Calculations on In₃Rh₂ (space group P3̄m1) with GGA-PBEsol (remark: without LO-TO splitting) yield a highest-frequency Γ mode without LO–TO splitting of 200 cm^-1.